Formula & Space group & Case & Method & Lowest optical phonon at the zone centre (negative if imaginary) [cm⁻¹] \\
\hline
rhombohedral germanium carbide & R-3m, no. 166 & at the lattice parameters of SiC & PET-OMat-S (machine-learned potential) & 124.3 \\